[r²SCAN+D3(BJ)] Mo3S4Se4Ta (P3m1, trigonal) (remark: without LO-TO splitting): highest-frequency Γ mode without LO–TO splitting = 456 cm⁻¹
[DFT (LDA)] Mg2BrI3 (Pm), -1.5% uniaxial strain along [010] (remark: without LO-TO splitting): highest-frequency Γ mode without LO–TO splitting = 282 cm⁻¹
[PET-OMat-S (machine-learned potential)] CoAuNi (I4mm) (remark: without LO-TO splitting): highest-frequency Γ mode without LO–TO splitting = 246 cm⁻¹
[DFT-PBEsol] AsGaIn4P4 (I-4m2, tetragonal), under 1 GPa pressure (remark: without LO-TO splitting): highest-frequency Γ mode without LO–TO splitting = 339 cm⁻¹
[rVV10] Al3Ga3S3Se2Te (P31m, trigonal), +2% biaxial strain parallel to (0001) (remark: without LO-TO splitting): highest-frequency Γ mode without LO–TO splitting = 383 cm⁻¹
[PET-OMat-S (machine-learned potential)] MgPb4S3Se2 (I4mm, tetragonal) (remark: without LO-TO splitting): highest-frequency Γ mode without LO–TO splitting = 263 cm⁻¹
[DFT-PBEsol] LaMgZn2 (Amm2, orthorhombic) (remark: without LO-TO splitting): highest-frequency Γ mode without LO–TO splitting = 200 cm⁻¹
[SevenNet-l3i5 (machine-learned potential)] Pb3S4Sn (C2/m, monoclinic), +1.5% biaxial strain parallel to (001) (remark: without LO-TO splitting): highest-frequency Γ mode without LO–TO splitting = 230 cm⁻¹